4H-SiC [P63mc], Be on C's site, 4H polytype, quasi-cubic (k) C site, charge -2 by HSE06 → distance from Be to Si (the 4 nearest Si) 1.93 Å, stretching force constant between Be and Si (the 4 nearest Si) 15.0 eV/Å²